* CuAl4 intermetallic (R-3m): HSE bulk modulus 92 GPa
* Ti4MgC2P (P-6m2): PET-OMat-S (machine-learned potential) bulk modulus 111 GPa
* ordered Cs0.5K0.5MgSb (P4mm): PET-OMat-S+D3(BJ) (machine-learned potential) bulk modulus 21 GPa
* Sn2Ge5C (Cmm2): PET-MAD-S 1.6 (machine-learned potential) bulk modulus 72 GPa
* Sr3ZnN2O (P4/mmm): LDA bulk modulus 88 GPa
* Al2AuCu9 intermetallic (P-3m1): MACE-MPA-0 (machine-learned potential) bulk modulus 130 GPa
* BaRh2Sb2 (barium rhodium antimonide) (I4/mmm): HSE bulk modulus 68 GPa
* CrAl2Ga2 intermetallic (Fmmm): HSE bulk modulus 101 GPa
* TiY3N4 (Pm): GGA-PBEsol bulk modulus 139 GPa
* Mn5SbTe2 (I4/mmm): rVV10 bulk modulus 56 GPa
* ordered LiMg0.5Zn0.5N (R3m): GGA-PBEsol bulk modulus 112 GPa
* AgSnSb2 (silver tin antimonide) (Cmmm): PET-MAD-S 1.6 (machine-learned potential) bulk modulus 62 GPa
* BaIrRhC2 (I-4m2): HSE bulk modulus 134 GPa
* Y2B2O4SeS (Cm): GGA-PBEsol bulk modulus 60 GPa
* ordered Si0.75Ge0.25SSe (P1): HSE06+D3(BJ) bulk modulus 19 GPa
* Ba2MoCuN (P4/mmm): GGA-PBEsol bulk modulus 54 GPa